{"formula": "MoO2Br2(ads) on C2H5-precovered Mo(110) with a C2H5 areal density of 3.6 × 10^14 cm⁻²", "case": "A = 1.12 nm²", "xc": "rev-vdW-DF2", "remark": "the layer rearranges into a higher form than its reference, and a lower one may exist", "net Bader charge on the adsorbate [e]": -2.15, "work function change on adsorption [eV]": 0.74, "highest harmonic wavenumber of the adsorbate [cm-1]": 552}
{"formula": "CH3C(O)2CHC(CH3)O adsorbed on Rh(211)", "xc": "rev-vdW-DF2", "net Bader charge on the adsorbate [e]": -1.24, "work function change on adsorption (one adsorbate per 1.07 nm²) [eV]": -0.59, "highest harmonic wavenumber of the adsorbate [cm-1]": 3043}